DFT results

crystal & symmetry & case & theory & remark & result \\
\hline
CaAu$_{3}$Ga$_{3}$ & P2$_{1}$/m, no. 11 & H interstitial defect ($\mathrm{H_{i}}$) & r2SCAN & - & binding energy of a single interstitial H atom -0.30 eV; ΔV on adding one H atom 5.9 Å^3; change in total magnetic moment of the cell on adding one H atom 0.00 μ_B \\
ScNiP & Pnma & interstitial H & r2SCAN & - & binding energy of a single interstitial H atom -0.69 eV; ΔV on adding one H atom 2.5 Å^3; change in total magnetic moment of the cell on adding one H atom 0.00 μ_B \\
Zr$_{8}$C$_{3}$N$_{2}$ & C2/m, no. 12 & H interstitial defect ($\mathrm{H_{i}}$) & r2SCAN & - & binding energy of a single interstitial H atom 0.77 eV; ΔV on adding one H atom -1.4 Å^3; change in total magnetic moment of the cell on adding one H atom 0.00 μ_B \\
Lu$_{2}$Ge$_{2}$O$_{7}$ & C2/m, no. 12 & H interstitial defect ($\mathrm{H_{i}}$) & r2SCAN & - & binding energy of a single interstitial H atom -1.87 eV; ΔV on adding one H atom 0.8 Å^3; change in total magnetic moment of the cell on adding one H atom 1 μ_B \\
Co$_{7}$NiSi$_{16}$ & Fm-3m, no. 225 & H interstitial defect ($\mathrm{H_{i}}$) & r2SCAN & - & binding energy of a single interstitial H atom -0.96 eV; ΔV on adding one H atom 2.6 Å^3; change in total magnetic moment of the cell on adding one H atom 0.00 μ_B \\
Fe$_{5}$Co & Cmmm, no. 65 & H interstitial defect ($\mathrm{H_{i}}$) & r2SCAN & - & binding energy of a single interstitial H atom -0.16 eV; ΔV on adding one H atom 2.6 Å^3; change in total magnetic moment of the cell on adding one H atom 0.09 μ_B; decrease in total magnetic moment on adding one H atom -0.09 μ_B \\
Pd$_{13}$B$_{2}$ & P-1, no. 2 & H interstitial defect ($\mathrm{H_{i}}$) & r2SCAN & - & binding energy of a single interstitial H atom 0.27 eV; ΔV on adding one H atom 4.0 Å^3; change in total magnetic moment of the cell on adding one H atom 0.00 μ_B \\
Y$_{2}$Ir$_{2}$Si & C2/c, no. 15 & H interstitial defect ($\mathrm{H_{i}}$) & r2SCAN & with a doubt in its output & binding energy of a single interstitial H atom 0.30 eV \\